Within r²SCAN, Nb5MoMn4 (P4/mmm, no. 123) is found to have a density of states N(E) averaged over approximately EF ± 0.2 eV of 0.500 states/eV per atom.
Within PBEsol+U, TaV2MoO6 (R3, no. 146) (+0.8% biaxial strain parallel to (0001)) (remark: doubtful) is found to have a density of states N(E) averaged over approximately EF ± 0.2 eV of 0.210 states/eV per atom and a spin polarisation near the Fermi level of -89.49 %.